Q: What does DFT (r2SCAN) give for Mn impurity in cubic Ru1 Ti1 (No. 221) (rich limits set by the pure elements or spontaneous vacancies, ignoring other compounds) (remark: this method missed its lab check; this route is in doubt)?
A: The activation energy for Ru-vacancy-mediated diffusion at equilibrium under Ru-rich conditions, referenced to the most stable site is 8.81 eV and the equilibrium activation energy Q for diffusion via Ru vacancies in the Ti-rich limit, measured from its lowest-energy site is 5.45 eV.